When polar o-Hf0.5Zr0.5O2 with 6.25% of the cations replaced by Gd and 1.56% of the O sites left vacant as compensation (Hf15Zr15Gd2O63 SQS (one configuration), (111) film, in-plane strain +3% biaxial, single domain, long axis labelled 1, polarization axis labelled 3 with its sense taken from the fluorite parent) is calculated with DFT (PBEsol) (remark: not checked against measurements), the piezoelectric tensor component e33 is -2.18 C m⁻², the piezoelectric tensor component e31 is -3.65 C m⁻², the piezoelectric tensor component e32 is -2.96 C m⁻², the piezoelectric tensor component e15 is -0.48 C m⁻² and the piezoelectric tensor component e24 is 0.81 C m⁻².
When polar orthorhombic (Pca21) HfO2 with Ba on 6.25% of the cation sites and compensating vacancies on 3.12% of the O sites (stress-free, one quasi-random Hf30Ba2O62 cell, single domain, axis 1 the long one and 3 along the polarization as counted from fluorite) is calculated with r2SCAN+rVV10 (remark: not checked against measurements), the piezoelectric tensor component e33 is -1.48 C m⁻², the piezoelectric tensor component e31 is -1.59 C m⁻², the piezoelectric tensor component e32 is -1.80 C m⁻², the piezoelectric tensor component e15 is -0.32 C m⁻² and the piezoelectric tensor component e24 is 0.44 C m⁻².
When polar orthorhombic (Pca21) ZrO2 with Sc on 6.25% of the cation sites and compensating vacancies on 1.56% of the O sites ((111) film at +2% biaxial strain, one quasi-random Zr30Sc2O63 cell, single domain, axis 1 the long one and 3 along the polarization as counted from fluorite) is calculated with r2SCAN+rVV10 (remark: not checked against measurements), the piezoelectric tensor component e33 is -1.33 C m⁻², the piezoelectric tensor component e31 is -2.26 C m⁻², the piezoelectric tensor component e32 is -2.02 C m⁻², the piezoelectric tensor component e15 is -0.31 C m⁻² and the piezoelectric tensor component e24 is 0.80 C m⁻².
We ran DFT (LDA) on polar o-HfO2 with 3.12% of the cations replaced by Ca and 1.56% of the O sites left vacant as compensation (Hf31CaO63 SQS (one configuration), (001) film, in-plane strain +1% biaxial, single domain, long axis labelled 1, polarization axis labelled 3 with its sense taken from the fluorite parent) (remark: not checked against measurements) and found that its piezoelectric tensor component e33 is -1.62 C m⁻², its piezoelectric tensor component e31 is -1.46 C m⁻², its piezoelectric tensor component e32 is -1.40 C m⁻², its piezoelectric tensor component e15 is -0.25 C m⁻² and its piezoelectric tensor component e24 is 0.59 C m⁻².
We ran DFT (PBEsol) on Y,Sc-codoped polar orthorhombic (Pca2_1) Hf0.5Zr0.5O2 with Y on 3.12% and Sc on 3.12% of the cation sites and compensating vacancies on 1.56% of the O sites (mechanically free, single Hf15Zr15YScO63 SQS, monodomain, long axis as 1, polarization as 3, sign of P taken from the fluorite reference) (remark: not checked against measurements) and found that its piezoelectric tensor component e33 is -1.27 C m⁻², its piezoelectric tensor component e31 is -1.27 C m⁻², its piezoelectric tensor component e32 is -1.40 C m⁻², its piezoelectric tensor component e15 is -0.19 C m⁻² and its piezoelectric tensor component e24 is 0.71 C m⁻².
We ran DFT (r2SCAN) on wurtzite-structure GaN containing 16.7 at.% zinc and 16.7 at.% hafnium relative to total cations ((0001) monodomain film, in-plane biaxial strain +2%, a single quasi-random Ga32Zn8Hf8N48 configuration) (remark: not checked against measurements) and found that its piezoelectric tensor component e33 is 2.10 C m⁻², its piezoelectric tensor component e31 is -0.29 C m⁻², its piezoelectric tensor component e15 is -0.14 C m⁻² and its piezoelectric modulus e31,f of a laterally clamped film is -1.22 C m⁻².
When polar orthorhombic (Pca21) Hf0.5Zr0.5O2 with Y on 12.5% of the cation sites and compensating vacancies on 3.12% of the O sites ((111) film at +2% biaxial strain, one quasi-random Hf14Zr14Y4O62 cell, single domain, axis 1 the long one and 3 along the polarization as counted from fluorite) is calculated with r2SCAN+rVV10 (remark: not checked against measurements; the polar phase is strongly distorted), the piezoelectric tensor component e33 is -0.39 C m⁻², the piezoelectric tensor component e31 is -1.00 C m⁻², the piezoelectric tensor component e32 is -1.37 C m⁻², the piezoelectric tensor component e15 is 0.09 C m⁻² and the piezoelectric tensor component e24 is 0.90 C m⁻².
When polar orthorhombic (Pca21) ZrO2 with Si on 6.25% of the cation sites (Zr30Si2O64 SQS (one configuration), (111) film, in-plane strain +1% biaxial, single domain, long axis labelled 1, polarization axis labelled 3 with its sense taken from the fluorite parent) is calculated with DFT (LDA) (remark: not checked against measurements), the piezoelectric tensor component e33 is -1.74 C m⁻², the piezoelectric tensor component e31 is -1.59 C m⁻², the piezoelectric tensor component e32 is -1.95 C m⁻², the piezoelectric tensor component e15 is -0.22 C m⁻² and the piezoelectric tensor component e24 is 1.02 C m⁻².
When In- and Nb-codoped o-ZrO2 (Pca2₁), In at 6.25% and Nb at 6.25% of the cation sublattice (mechanically free, single Zr28In2Nb2O64 SQS, monodomain, long axis as 1, polarization as 3, sign of P taken from the fluorite reference) is calculated with DFT (LDA) (remark: not checked against measurements), the piezoelectric tensor component e33 is -1.79 C m⁻², the piezoelectric tensor component e31 is -1.53 C m⁻², the piezoelectric tensor component e32 is -1.72 C m⁻², the piezoelectric tensor component e15 is -0.21 C m⁻² and the piezoelectric tensor component e24 is 0.79 C m⁻².
When polar orthorhombic (Pca21) ZrO2 with Ce on 6.25% of the cation sites (Zr30Ce2O64 SQS (one configuration), (001) film, in-plane strain -3% biaxial, single domain, long axis labelled 1, polarization axis labelled 3 with its sense taken from the fluorite parent) is calculated with DFT (LDA) (remark: not checked against measurements; functionals disagree widely), the piezoelectric tensor component e33 is -0.98 C m⁻².
We ran DFT (PBEsol) on wurtzite GaN doped with Si (6.25% of cation sites), charge-compensated by cation vacancies (2.08% of cation sites) (single-domain, fully relaxed Ga44Si3N48 supercell, one special quasi-random structure) (remark: not checked against measurements) and found that its piezoelectric tensor component e33 is 0.78 C m⁻², its piezoelectric tensor component e31 is -0.41 C m⁻², its piezoelectric tensor component e15 is -0.30 C m⁻² and its piezoelectric modulus e31,f of a laterally clamped film is -0.60 C m⁻².
We ran DFT (r2SCAN) on polar orthorhombic (Pca21) Hf0.5Zr0.5O2 with Ce on 25% of the cation sites (mechanically free, single Hf12Zr12Ce8O64 SQS, monodomain, long axis as 1, polarization as 3, sign of P taken from the fluorite reference) (remark: not checked against measurements; functionals disagree widely) and found that its piezoelectric tensor component e33 is -1.07 C m⁻².
When wurtzite Zn0.67Mg0.33O doped with Y (8.33% of cation sites), charge-compensated by cation vacancies (4.17% of cation sites) (single-domain, fully relaxed Zn26Mg16Y4O48 supercell, one special quasi-random structure) is calculated with DFT (LDA) (remark: not checked against measurements), the piezoelectric tensor component e33 is 1.66 C m⁻², the piezoelectric tensor component e31 is -0.78 C m⁻², the piezoelectric tensor component e15 is -0.56 C m⁻² and the piezoelectric modulus e31,f of a laterally clamped film is -1.83 C m⁻².
We ran DFT (r2SCAN) on polar o-ZrO2 with 6.25% of the cations replaced by B and 1.56% of the O sites left vacant as compensation (mechanically free, single Zr30B2O63 SQS, monodomain, long axis as 1, polarization as 3, sign of P taken from the fluorite reference) (remark: not checked against measurements) and found that its piezoelectric tensor component e33 is -0.54 C m⁻², its piezoelectric tensor component e31 is -1.24 C m⁻², its piezoelectric tensor component e32 is -1.36 C m⁻², its piezoelectric tensor component e15 is -0.21 C m⁻² and its piezoelectric tensor component e24 is 0.64 C m⁻².
When antimony-doped wurtzite GaN (25% of cation sites) (single-domain, fully relaxed Ga36Sb12N48 supercell, one special quasi-random structure) is calculated with r2SCAN+rVV10 (remark: not checked against measurements; functionals disagree widely), the piezoelectric tensor component e33 is -0.31 C m⁻².
We ran hybrid DFT (HSE06) on cation–anion codoped Pca2₁ HfO2 (Al on 12.5% of cation sites, F on 6.25% of anion sites) (mechanically free, single Hf28Al4O60F4 SQS, monodomain, long axis as 1, polarization as 3, sign of P taken from the fluorite reference) (remark: not checked against measurements; a more distorted form of the stress-free polar phase is lower) and found that its piezoelectric tensor component e33 is -2.24 C m⁻², its piezoelectric tensor component e31 is -3.95 C m⁻², its piezoelectric tensor component e32 is -1.92 C m⁻², its piezoelectric tensor component e15 is -0.84 C m⁻² and its piezoelectric tensor component e24 is 0.26 C m⁻².
When wurtzite-structure AlN containing 16.7 at.% magnesium and 16.7 at.% silicon relative to total cations (single-domain, fully relaxed Al32Mg8Si8N48 supercell, one special quasi-random structure) is calculated with DFT (LDA) (remark: not checked against measurements), the piezoelectric tensor component e33 is 1.58 C m⁻², the piezoelectric tensor component e31 is -0.64 C m⁻², the piezoelectric tensor component e15 is -0.36 C m⁻² and the piezoelectric modulus e31,f of a laterally clamped film is -1.16 C m⁻².
When polar orthorhombic (Pca21) ZrO2 with Ti on 6.25% of the cation sites (Zr30Ti2O64 SQS (one configuration), (111) film, in-plane strain -2% biaxial, single domain, long axis labelled 1, polarization axis labelled 3 with its sense taken from the fluorite parent) is calculated with r2SCAN+rVV10 (remark: not checked against measurements), the piezoelectric tensor component e33 is -2.28 C m⁻², the piezoelectric tensor component e31 is -1.62 C m⁻², the piezoelectric tensor component e32 is -2.30 C m⁻², the piezoelectric tensor component e15 is -0.26 C m⁻² and the piezoelectric tensor component e24 is 0.80 C m⁻².
When wurtzite GaN with Sc on 16.7% of the cation sites, with the dopants confined to every second basal plane (stress-free, Ga40Sc8N48 cell, single domain) is calculated with DFT (PBEsol) (remark: not checked against measurements), the piezoelectric tensor component e33 is 1.03 C m⁻², the piezoelectric tensor component e31 is -0.44 C m⁻², the piezoelectric tensor component e15 is -0.29 C m⁻² and the piezoelectric modulus e31,f of a laterally clamped film is -0.80 C m⁻².
When La- and P-codoped o-Hf0.5Zr0.5O2 (Pca2₁), La at 6.25% and P at 6.25% of the cation sublattice (mechanically free, single Hf14Zr14La2P2O64 SQS, monodomain, long axis as 1, polarization as 3, sign of P taken from the fluorite reference) is calculated with DFT (r2SCAN) (remark: not checked against measurements; the polar phase is strongly distorted; a more distorted form of the stress-free polar phase is lower; functionals disagree widely), the piezoelectric tensor component e33 is -0.34 C m⁻².
When O-deficient orthorhombic Pca2_1 ZrO2 with uncompensated vacancies on 1.56% of the O sites ((001) film, biaxial misfit strain -2%, Zr32O63 computational cell, one domain, axis 1 longest, P defined relative to fluorite and pointing along axis 3) is calculated with DFT (LDA) (remark: not checked against measurements), the piezoelectric tensor component e33 is -1.43 C m⁻², the piezoelectric tensor component e31 is -0.63 C m⁻², the piezoelectric tensor component e32 is -1.84 C m⁻², the piezoelectric tensor component e15 is -0.01 C m⁻² and the piezoelectric tensor component e24 is 0.90 C m⁻².
We ran r2SCAN+rVV10 on polar orthorhombic (Pca21) Hf0.5Zr0.5O2 with Ga on 12.5% of the cation sites and Nb on 12.5% of the cation sites (stress-free, one quasi-random Hf12Zr12Ga4Nb4O64 cell, single domain, axis 1 the long one and 3 along the polarization as counted from fluorite) (remark: not checked against measurements; functionals disagree widely) and found that its piezoelectric tensor component e33 is -2.10 C m⁻².
We ran hybrid DFT (HSE06) on Ca- and Nb-codoped o-HfO2 (Pca2₁), Ca at 3.12% and Nb at 6.25% of the cation sublattice (mechanically free, single Hf29Nb2CaO64 SQS, monodomain, long axis as 1, polarization as 3, sign of P taken from the fluorite reference) (remark: not checked against measurements) and found that its piezoelectric tensor component e33 is -1.28 C m⁻², its piezoelectric tensor component e31 is -2.11 C m⁻², its piezoelectric tensor component e32 is -1.49 C m⁻², its piezoelectric tensor component e15 is -0.32 C m⁻² and its piezoelectric tensor component e24 is 0.61 C m⁻².
When scandium-doped wurtzite GaN (58.3% of cation sites) (single-domain, fully relaxed Sc28Ga20N48 supercell, one special quasi-random structure) is calculated with DFT (r2SCAN) (remark: not checked against measurements), the piezoelectric tensor component e33 is 3.59 C m⁻², the piezoelectric tensor component e31 is -0.69 C m⁻², the piezoelectric tensor component e15 is -0.11 C m⁻² and the piezoelectric modulus e31,f of a laterally clamped film is -4.87 C m⁻².
When wurtzite-structure AlN containing 8.33 at.% zinc and 4.17 at.% tantalum relative to total cations (single-domain, fully relaxed Al42Zn4Ta2N48 supercell, one special quasi-random structure) is calculated with DFT (LDA) (remark: not checked against measurements), the piezoelectric tensor component e33 is 1.74 C m⁻², the piezoelectric tensor component e31 is -0.64 C m⁻², the piezoelectric tensor component e15 is -0.35 C m⁻² and the piezoelectric modulus e31,f of a laterally clamped film is -1.26 C m⁻².
When polar orthorhombic (Pca21) Hf0.5Zr0.5O2 with Ce on 6.25% of the cation sites (Hf15Zr15Ce2O64 SQS (one configuration), (001) film, in-plane strain -2% biaxial, single domain, long axis labelled 1, polarization axis labelled 3 with its sense taken from the fluorite parent) is calculated with r2SCAN+rVV10 (remark: not checked against measurements), the piezoelectric tensor component e33 is -0.99 C m⁻², the piezoelectric tensor component e31 is -0.85 C m⁻², the piezoelectric tensor component e32 is -1.71 C m⁻², the piezoelectric tensor component e15 is -0.01 C m⁻² and the piezoelectric tensor component e24 is 0.82 C m⁻².
When La,Al-codoped polar orthorhombic (Pca2_1) ZrO2 with La on 3.12% and Al on 3.12% of the cation sites and compensating vacancies on 1.56% of the O sites (mechanically free, single Zr30LaAlO63 SQS, monodomain, long axis as 1, polarization as 3, sign of P taken from the fluorite reference) is calculated with DFT (PBEsol) (remark: not checked against measurements), the piezoelectric tensor component e33 is -1.67 C m⁻², the piezoelectric tensor component e31 is -1.37 C m⁻², the piezoelectric tensor component e32 is -1.89 C m⁻², the piezoelectric tensor component e15 is -0.20 C m⁻² and the piezoelectric tensor component e24 is 0.63 C m⁻².
We ran r2SCAN+rVV10 on polar orthorhombic (Pca21) Hf0.5Zr0.5O2 with Sc on 6.25% of the cation sites and compensating vacancies on 1.56% of the O sites ((001) film at +1% biaxial strain, one quasi-random Hf15Zr15Sc2O63 cell, single domain, axis 1 the long one and 3 along the polarization as counted from fluorite) (remark: not checked against measurements) and found that its piezoelectric tensor component e33 is -1.61 C m⁻², its piezoelectric tensor component e31 is -1.85 C m⁻², its piezoelectric tensor component e32 is -1.58 C m⁻², its piezoelectric tensor component e15 is -0.33 C m⁻² and its piezoelectric tensor component e24 is 0.59 C m⁻².
When O-deficient orthorhombic Pca2_1 HfO2 with uncompensated vacancies on 3.12% of the O sites ((001) film, biaxial misfit strain +2%, Hf32O62 computational cell, one domain, axis 1 longest, P defined relative to fluorite and pointing along axis 3) is calculated with DFT (r2SCAN) (remark: not checked against measurements), the piezoelectric tensor component e33 is -2.14 C m⁻², the piezoelectric tensor component e31 is -2.96 C m⁻², the piezoelectric tensor component e32 is -1.76 C m⁻², the piezoelectric tensor component e15 is -0.57 C m⁻² and the piezoelectric tensor component e24 is 0.44 C m⁻².
When wurtzite ZnO ((0001) film at -2% biaxial strain, single domain) is calculated with r2SCAN+rVV10 (remark: not checked against measurements), the piezoelectric tensor component e33 is 1.10 C m⁻², the piezoelectric tensor component e31 is -0.81 C m⁻², the piezoelectric tensor component e15 is -0.62 C m⁻² and the piezoelectric modulus e31,f of a laterally clamped film is -1.34 C m⁻².
We ran DFT (PBEsol) on polar orthorhombic (Pca21) Hf0.5Zr0.5O2 with Ba on 6.25% of the cation sites and compensating vacancies on 3.12% of the O sites ((001) film at -2% biaxial strain, one quasi-random Hf15Zr15Ba2O62 cell, single domain, axis 1 the long one and 3 along the polarization as counted from fluorite) (remark: not checked against measurements; functionals disagree widely) and found that its piezoelectric tensor component e33 is -1.01 C m⁻².
When wurtzite BeO with Mg on 25% of the cation sites (stress-free, one quasi-random Be36Mg12O48 cell, single domain) is calculated with DFT (PBEsol) (remark: not checked against measurements), the piezoelectric tensor component e33 is 1.32 C m⁻², the piezoelectric tensor component e31 is -0.55 C m⁻², the piezoelectric tensor component e15 is -0.23 C m⁻² and the piezoelectric modulus e31,f of a laterally clamped film is -1.06 C m⁻².